Calculated properties

PBEsol on HSE06 geometries predicts that Fe on Ga's site next to interstitial Be in wurtzite GaN (P63mc) (charge +1, spin 2, about Cs symmetry, nucleus: Fe with 4 N at 1.93 to 2.19 Å and 1 Be at 2.24 Å, part of the defect and with the most spin) (remark: transition-metal guests' couplings missed their lab check; the orbital term is left out, and may be large) has an isotropic ⁵⁷Fe hyperfine coupling constant A$_{iso}$ of -2.87 MHz and an anisotropic ⁵⁷Fe hyperfine coupling constant b (A∥ = a + 2b) of 4.63 MHz.